silicon vacancy defect on the (10-11) surface (Si termination) of C40-structured TaSi2, terminating atoms displaced, lowest energy found at the periodicity of the truncated bulk by r2SCAN + transition-state theory with r2SCAN vibrations (remark: this method missed its lab check on pure metals' adatoms; its lowest form is 2 × Si vacancy plus Si adatom; a lower path may exist) → base-10 logarithm of the defect diffusion coefficient (cm²/s) across [010] at 300 °C -13.5, common logarithm of the surface mass-transport product δD (cm³/s) across [010] in stoichiometric material at 100 °C -33.9, common logarithm of the surface mass-transport product δD (cm³/s) across [010] in stoichiometric material at 300 °C -25.6, common logarithm of the surface mass-transport product δD (cm³/s) across [010] in stoichiometric material at 400 °C -23.3
clean (100) surface of tungsten, recoil ejection of W from the surface, kick along the outward normal to the W atom, which has 9 W-W bonds to the surface and is outermost, 0.80 nm² cell at 0 K by r2SCAN molecular dynamics (remark: this method missed its lab check on differences between elements' cohesive energies; r2SCAN probably overstates the slab's magnetism; the free atom's calculated spin isn't the real one's; from the kinematics of one elastic head-on hit from behind, so not a sputtering threshold) → binary-collision lower limit on the He ion energy needed for the threshold recoil 102 eV, binary-collision lower limit on the Ne ion energy needed for the threshold recoil 24.0 eV, binary-collision lower limit on the Ar ion energy needed for the threshold recoil 14.6 eV, binary-collision lower limit on the Kr ion energy needed for the threshold recoil 9.94 eV, binary-collision lower limit on the Xe ion energy needed for the threshold recoil 8.79 eV, electron energy E_e required to produce the threshold recoil in a head-on elastic collision 486 keV
a parallel bilayer of ZrSe2 in AbC AbC stacking, sites lettered from the bottom, anions in capitals by r2SCAN+rVV10 (remark: not checked against measurements) → VBM at Γ relative to the vacuum level above -5.972 eV, projected weight of the highest-energy valence band state on layer 1 from the bottom 50 %, projected weight of the highest-energy valence band state on layer 2 from the bottom 50 %, vacuum-aligned CBM at M (top-side vacuum reference) -5.214 eV, proportion of the conduction-band-edge state localised in layer 1 from the bottom 50 %, proportion of the conduction-band-edge state localised in layer 2 from the bottom 50 %
Σ21 (111) twist grain boundary in rock-salt TiN by DFT (r2SCAN) → closest N-N approach 2.70 Å, minimum N-Ti internuclear distance 1.88 Å, closest Ti-Ti approach 2.73 Å
reaction CF3OCF3(g) + e⁻ → CF3O⁻(g) + CF3(g), parent molecule: bis(trifluoromethyl) ether by PBE0-D3(BJ)//ωB97X-D3(BJ) (remark: not checked against measurements) → thermodynamic threshold energy at 0 K 0.00 eV
LaNi5P3 [Cmcm], r2SCAN structure, axes a < c < b by HSE06 + Boltzmann transport with a constant relaxation time (remark: the same calculation in r2SCAN missed its lab check on Hall coefficients for a constant mean free path) → ordinary Hall coefficient R_0 at 295 K in a weak field parallel to a (negative for electron-like carriers) 3.02 ×10⁻¹⁰ m³/C, initial slope dρ_H/dB of the ordinary Hall resistivity for B ∥ b at 295 K (negative if electron-like) 1.70 ×10⁻¹⁰ m³/C, 295 K low-field ordinary Hall coefficient (B along c, electrons negative, holes positive) 2.52 ×10⁻¹⁰ m³/C, direction-averaged ordinary low-field Hall coefficient R_H at 295 K (negative for electrons) 2.41 ×10⁻¹⁰ m³/C
an extra Sn atom in amorphous Ti37Al27C36, relaxed from the largest voids, mean over sites by DFT (r2SCAN) (remark: a learned potential made the glass) → Sn magnetic moment at the saddle point of the easiest hop 0.0 μ_B, d_min(Sn–X), X = any atom, at the lowest-energy-barrier saddle point 2.54 Å
gas-phase elimination of an atomic hydrogen anion from SiH2(OSiH3)⁻ to leave SiH(OSiH3) by ωB97M-V//ωB97X-D3(BJ) (remark: not checked against measurements) → dissociation energy at 0 K 3.10 eV
Cl-doped (10-11)[1-210] symmetric tilt GB in hcp Ru, one solute per 0.66 nm² of boundary area by DFT-PBEsol (remark: only its sign in r2SCAN was checked against measurements) → effect of solute on work of separation, per solute atom, Rice-Wang (positive = cohesion-enhancing, negative = embrittling), without solute rearrangement to other surface sites -4.31 eV
the gas-phase dissociative ionization e⁻ + GaCl2(AsH3) → GaCl(AsH3) + Cl⁺ + 2 e⁻ by ωB97M-V//ωB97X-D3(BJ) (remark: not checked against measurements) → thermodynamic threshold energy at 0 K 15.18 eV
an isolated pair of neutral F and Si atoms, lowest electronic state found, relative to the separate atoms by scalar-relativistic CCSD(T) (remark: not checked against measurements) → interaction energy ΔE_int at 1.4 Å -5.041 eV
the gas-phase ion-pair formation e⁻ + GeO(OH)2 → Ge(OH)2⁺ + O⁻ + e⁻ by ωB97M-V//ωB97X-D3(BJ) (remark: not checked against measurements; unsure, as CCSD(T) disagrees) → thermodynamic threshold energy at 0 K 11.57 eV